DFT results

Q: What does r²SCAN give for La6Fe in Pnma, #62?
A: The site moments (Fe) is 1.35 μB.

Q: What does r²SCAN give for Y2AuSi in Amm2, #38?
A: The absorption of a small sphere in water (400 to 700 nm) is 20 μm²/μm³ and the absorption of a small sphere in water (700 to 1350 nm) is 6.1 μm²/μm³.